Computed values

We ran r2SCAN on Li6TaTe3SeI3 (R3) and found that its D_calc is 4.02 g/cm3, its energy above the lowest-energy combination of other phases is 55 meV per atom and its cohesive energy per atom is 3.26 eV/atom.
We ran PBEsol on Ti3Co3BeB2 (P-62m) and found that its average volume per atom is 10 Å³/atom.